amorphous InGaZnO<sub>4</sub> quenched at 3 K/ps, O atom (bonded to 2 In and 1 Zn at 1.97 to 2.14 Å), defect-free, melt-quenched sample 7 by r²SCAN with semicore states (remark: such values missed their lab check; a learned potential made the glass; the sign means little, as η is near 1) → C_Q (e²qQ/h) of ¹⁷O 3.76 MHz